Formula  Space group  Method  DOS within ~0.2 eV of E<sub>F</sub> [states/eV per atom]
TiTaCo6  P4/mmm  PBEsol  1.058
ordered V<sub>3</sub>Ge<sub>0.5</sub>Si<sub>0.5</sub>  Pm-3, #200  AM05  1.403